Formula	System	Functional	Remark	Result
amorphous WO3 with 4.1 OH per nm² (a model of tungsten's native oxide)	reaction O-H* + Ru(EtCp)(dmpd) → O-Ru(EtCp)* + Hdmpd (Ru(EtCp)(dmpd) = (2,4-dimethylpentadienyl)(ethylcyclopentadienyl)ruthenium), 1.46 nm² cell	r²SCAN+rVV10	this method missed its lab check on barriers; a lower path may exist; one patch of a glass that a learned potential made; the saddle may be that of another motion	surface reaction barrier starting from the adsorbed state 0.22 eV; energy of the transition state with respect to the separated reactants -0.89 eV; largest on-path barrier, referenced to a local minimum along the path 0.35 eV
pristine cubic TaN(100), distorted	reaction MoCl5 → MoCl4* + Cl* at a full inhibitor layer of 3-hexyne (bound by hexyne → C6H9* + ½ H2; 3.2 per nm²), 1.54 nm² cell	optB88-vdW//r²SCAN+rVV10	not checked against measurements; from a constrained structure, not a true saddle; its electronic state is in doubt; the adsorbed precursor is ionized, so this holds only at about one per cell; the ideal slab's distortion is peculiar to this cell; the inhibitors move aside, over an unknown barrier; the top may be a constrained point on the way into the layer	surface reaction barrier starting from the adsorbed state 1.90 eV